Calculated properties

Within r2SCAN+rVV10, a free-standing (001) film of 6 cation layers cut from polar orthorhombic (Pca21) HfO2 (polar axis c, with 1 × (O replaced by 2 Cl) on each face per 26 Å² cell, faces named by its polarization as cut) (remark: not checked against measurements; the film left that phase as it relaxed, and what it became depends on the search) is found to have a mean bond length of Cl bound to 1 cation (at the polarization's positive face) of 2.37 Å, a mean Bader charge of Cl bound to 1 cation (at the polarization's positive face) of -0.62 e, an average bond length d_avg of Cl coordinated to 2 metal atoms at the surface with positive polarization charge of 2.53 angstrom, a mean Bader charge of 2-coordinate chlorine at the positively polarised face of -0.65 e, an average bond length d_avg of O coordinated to 2 metal atoms at the surface with positive polarization charge of 1.93 angstrom and a mean Bader charge of 2-coordinate oxygen at the positively polarised face of -1.21 e.